Simulation summary

Q: What does CHGNet 0.3.0 (machine-learned potential) give for MoMnFeZn (F-43m, No. 216) (-3% biaxial strain in the (001) plane)?
A: The strain energy E<sub>s</sub> is 3.819 meV per atom and the direction-averaged in-plane stress σ<sub>ip</sub> (positive for tension) is -0.673 GPa.

Q: What does PET-OMat-S (machine-learned potential) give for ScTaMn<sub>4</sub> (P4/mmm, No. 123)?
A: The Voigt–Reuss–Hill shear modulus is 69.82 GPa, the polycrystalline Young's modulus (Hill) is 169.5 GPa, the elastic tensor component C<sub>11</sub> is 229.8 GPa, the elastic tensor component C<sub>12</sub> is 69.66 GPa, the elastic tensor component C<sub>13</sub> is 56.76 GPa and the elastic tensor component C<sub>33</sub> is 115.7 GPa.

Task: estimate the DFT (r2SCAN) result for Pd3GeSe5 (R3).
Answer: volume per atom 20 Å3/atom

Q: What does DFT (r2SCAN) give for HfZrS2Se2 (Pm) (remark: doubtful: it includes the strain energy of another functional's geometry)?
A: The energy per atom referenced to the Cm atomic arrangement is 0.008 meV per atom.

Q: What does DFT (PBEsol) give for Mg2RhIn (Cmcm) (+3.6% shear strain between [001] and [010])?
A: The electronic density of states near the Fermi level (within about 0.2 eV) is 0.430 states/eV per atom, the strain energy E<sub>s</sub> is 3.074 meV per atom and the shear component of the stress tensor is 1.471 GPa.

Q: What does hybrid DFT (HSE06) give for Cu<sub>3</sub>TaS<sub>3</sub>Te (R3m, No. 160) (+2% uniaxial strain along [1-100])?
A: The CBM effective mass is 1.07 m_e.

Q: What does hybrid DFT (HSE06) give for Sr<sub>2</sub>AgHgBi<sub>2</sub> (P3m1, No. 156) (+0.75% biaxial strain in the (0001) plane)?
A: The calculated energy gap is 0.0 eV.

Task: estimate the EAM (force field) result for NiPd (Pmma, No. 51) (at 9 GPa).
Answer: volume per atom 12 Å3/atom

Task: estimate the DFT-LDA result for K3AsP2 (C2/c) (+1.6% uniaxial strain along [100], other dimensions held).
Answer: strain energy E<sub>s</sub> 0.778 meV per atom and stress along the uniaxial loading direction (positive for tension) 0.519 GPa

Q: What does MACE-MPA-0 (machine-learned potential) give for ordered Mg<sub>0.2</sub>Hg<sub>0.8</sub>S<sub>0.8</sub>Te<sub>0.2</sub> (I-4m2, No. 119)?
A: The bulk elastic modulus is 45 GPa.

Task: estimate the BLYP result for Ba<sub>2</sub>ScSe<sub>4</sub> (I4/mmm, No. 139) (remark: doubtful: it includes the strain energy of another functional's geometry).
Answer: formation energy per atom -1.9 eV/atom

Task: estimate the PET-OMAD-S (machine-learned potential) result for Ir<sub>2</sub>HgGa (Pm-3m, No. 221).
Answer: formation energy per atom 0.0 eV/atom